| Formula | Space group | Case | Functional | Result |
|---|---|---|---|---|
| Nb17O47 | #10 | in the W17O47 lattice | DFT (PBEsol) | density of states within about 0.4 eV of the Fermi energy 0.502 states/eV per atom |
| Ti2W3O12 | Pbcn | - | r2SCAN meta-GGA | density of states within about 0.4 eV of the Fermi energy 0.274 states/eV per atom; spin polarization near EF 84.96 %; highest spin moment of any atom 0.601 μ_B |
| CrPt12Zn3 | #123 | -1.5% biaxial strain parallel to (001) | DFT (PBEsol) | density of states within about 0.4 eV of the Fermi energy 0.798 states/eV per atom; spin polarization near EF 16.59 %; highest spin moment of any atom 2.126 μ_B; strain energy 6.514 meV per atom; half-trace of the in-plane stress tensor (compression negative) -5.031 GPa |
| FeRhPd2 | #123 | collinear up-up-down state | r2SCAN meta-GGA | density of states within about 0.4 eV of the Fermi energy 0.961 states/eV per atom; spin polarization near EF -2.48 %; highest spin moment of any atom 3.499 μ_B |
| EuMg2 | #191 | - | PBEsol+SOC | density of states within about 0.4 eV of the Fermi energy 1.916 states/eV per atom; highest spin moment of any atom 6.606 μ_B; highest atom-resolved orbital moment mL in absolute value 0.310 μ_B |
| Ti3Ru4Ni2Al3 | P-3m1 | P-3m1 order with 67% unlike pairs | WC | density of states within about 0.4 eV of the Fermi energy 0.488 states/eV per atom |
| MoGa2 | #180 | -0.75% biaxial strain parallel to (0001) | r2SCAN meta-GGA | density of states within about 0.4 eV of the Fermi energy 0.383 states/eV per atom; strain energy 2.431 meV per atom; half-trace of the in-plane stress tensor (compression negative) -2.670 GPa |
| NbZr3Se6Te2 | #156 | in the NbMo3Se6Te2 lattice | HSE06+D3(BJ) | density of states within about 0.4 eV of the Fermi energy 0.518 states/eV per atom |